Computed values

HSE06@PBE run on RhTaO4 [I41md] finished: theoretical band gap = 2.8 eV